{"compound": "isolated slab with 8 metal-atom layers built from bulk ferroelectric Pca21 Hf0.5Zr0.5O2 in the (011) orientation", "system": "polar axis along c, alternating Hf and Zr planes, 4 H2O adsorbed per 37 Å² surface cell on each side", "method": "LDA on r2SCAN+rVV10 geometries", "remark": "the same calculation in r2SCAN+rVV10 missed its lab check; includes the effect of the field from its faces' net charge; the bare film is only metastable", "binding energy per adsorbed H2O relative to the pristine film (negative for favorable binding) [eV]": -1.590}
{"compound": "a free-standing (011) film of 8 cation layers cut from polar orthorhombic (Pca21) HfO2", "system": "polar axis c, with 1 × (O replaced by 2 Cl) on each face per 37 Å² cell", "method": "r2SCAN+rVV10", "remark": "not checked against measurements; includes the effect of the field from its faces' net charge; the bare film is only metastable; it may have no barrier to the lower form; only metastable", "ΔE per O → 2 Cl exchange vs. the bare slab (HCl in, H2O out, negative if favorable) [eV]": -2.549}
{"compound": "isolated slab with 8 metal-atom layers built from bulk ferroelectric Pca21 ZrO2 in the (101) orientation", "system": "P along c, adsorption of 1 NH2⁻ on the P+ surface and 1 H⁺ on the P− surface per 37 Å²", "method": "one-shot HSE06 on r2SCAN+rVV10 orbitals and geometries", "remark": "not checked against measurements; the bare film is only metastable", "formation energy per pair of surface charges from the clean film and NH3 (negative when energetically favoured) [eV]": -2.208}